Calculated properties

crystal, symmetry, case, functional, result
Bi1 In1 S2, -, "(100) slab, ~12 Å thick, indexed on the ordered crystal's axes, outermost S replaced by O", r²SCAN, electronic density of states near the Fermi level (within about 0.2 eV) 0.140 states/eV per atom
Hg1 O3 V1, No. 2, "2D sheet, 1L nanosheet", LDA, ionization potential (IP) 8.13 eV
Pt1 Se1 Te1, No. 12, "In-on-Pt substitution (next to 6 Se), with 25% indium", r2SCAN+D3(BJ), unit-cell parameter b 3.948 angstrom; lattice constant c 12.60 angstrom; average distance from the dopant site to its 6 nearest neighbors 2.728 angstrom; atomic volume change ΔΩ/Ω0 3.360 %
Ba1 Ga1 Ge1 Pb1 Pt1, No. 39, -, LDA, electronic density of states near the Fermi level (within about 0.4 eV) 0.397 states/eV per atom
ordered Zr0.25Ti0.75SiO4, No. 5, -, MACE-MPA-0+D3(BJ) (machine-learned potential), G_Hill 84.30 GPa; modulus of elasticity (Hill average) 222.1 GPa; max. Γ phonon freq. (computed cell) 886.0 1/cm; mixing energy relative to ZrSiO4 and TiSiO4 in the I41/a structure 12.81 meV atom⁻¹; Hill-averaged Poisson ratio 0.318; longitudinal sound velocity vl (polycrystalline) 8.335 km/s
KGeCl3, P-1, "neutral Cl vacancy (2-fold site), 30-atom cell", r²SCAN, calculated largest Eg near the Fermi energy 2.222 eV; calculated energy of the lowest unoccupied state relative to the highest occupied state 1.461 eV
LaPdAuGe2, -, "(100) film, about 9 Å thick (on the ordered crystal's own axes)", HSE, electronic density of states near the Fermi level (within about 0.2 eV) 0.520 states/eV per atom
Cu1 F1 Se1 Sr1, No. 129, "(100) facet, 6.0 Å thick film", r²SCAN, EA 2.12 eV
Al1 O6 Sc1 V2, No. 146, -, r²SCAN, electronic density of states near the Fermi level (within about 0.4 eV) 0.386 states/eV per atom; degree of spin polarisation around EF 100 %; largest on-site spin moment 1.676 μ_B
BeHg3Te4, Amm2, "Ag substituting for Hg (site 2 of 2), 1 in 12", SG4, energy of substitution 0.42 eV
C1 Ta1 Ti1, No. 160, "neutral Ti vacancy (site 1 of 2), 24-atom supercell", GGA-PBEsol, electronic density of states near the Fermi level (within about 0.4 eV) 0.542 states/eV per atom
Cu7 Ni3, No. 12, -, BEEF-vdW, calculated band gap 0.00 eV